DFT results

Formula & Space group & System & Functional & Surface oxygen vacancy formation energy [eV] \\
\hline
Ag2 O7 V2 & C2/c & element: O & r²SCAN+U & 0.44 \\
Ti2VO5 & C2/c & - & r²SCAN+U & 4.08 \\
GeV2MoO10 & P-1 & - & r²SCAN+U & 1.03 \\
Mg2 Mo1 O4 & P4$_{1}$22 & element: O & r²SCAN+U & 4.42 \\
Co1 O4 V1 & Cc & - & r²SCAN+U & 0.44 \\
Mg14FeCrO16 & Pmmm & - & r²SCAN+U & 5.91 \\
Ni2 O8 Si2 Ti1 & P2$_{1}$ & element: O, u: Ti 4 & r²SCAN+U with 4 eV on Ti & 2.89 \\
O6 Te1 W1 & P$\bar{3}$m1 & - & r²SCAN+U & -0.68 \\
Ge1 O6 V2 & P$\bar{1}$ & - & r²SCAN+U & 2.88 \\
Ni3 O4 & Cmmm & element: O & r²SCAN+U & 1.57 \\
Mn1 O4 Ti1 & P2$_{1}$/c & element: O & r²SCAN+U & -0.25 \\
Ba5 Fe1 Mo4 O20 & I4$_{1}$/a & element: O & r²SCAN+U & 0.48 \\
gamma′-V$_{2}$O$_{5}$ & - & element: O & r²SCAN+U & 1.45 \\
Ba2BiScO6 & Fm-3m & element: O & r2SCAN meta-GGA & 0.22 \\
Nd2 O12 Te3 & P$\bar{3}$m1 & element: O & r2SCAN meta-GGA & -0.22 \\
As1 Fe1 O4 & P3$_{1}$21 & element: O & r²SCAN+U & 0.92 \\